the reaction MoCl4* + Al* → MoCl3* + AlCl* on Mo(111)
functional: harmonic transition-state theory on rev-vdW-DF2
remark: this method missed its lab check on barriers; only an estimate, as no saddle converged
log10 of the forward rate constant in site⁻¹ s⁻¹ at 200 °C and unit coverages: 6.7
log10 of the forward rate constant in site⁻¹ s⁻¹ at 300 °C and unit coverages: 8.0
log10 of the forward rate constant in site⁻¹ s⁻¹ at 400 °C and unit coverages: 8.8
lg(k_rev/s⁻¹) at 300 °C, site-normalised, unit coverages: -7.7